Computed values

Compound; Space group; System; Theory; Remark; Ballistic conductance G with a rigid -0.2 eV shift of the Fermi level [G₀]; Ballistic conductance G with a rigid -0.1 eV shift of the Fermi level [G₀]; Ballistic conductance G with a rigid +0.1 eV shift of the Fermi level [G₀]; Ballistic conductance G with a rigid +0.2 eV shift of the Fermi level [G₀]
Au; Fm-3m; free-standing 0.55 nm diameter [110] nanowire, 4 atoms per repeat, 300 K, current along the wire; RPBE on rescaled r2SCAN geometries; not checked against measurements; 2.96; 3.00; 3.00; 3.00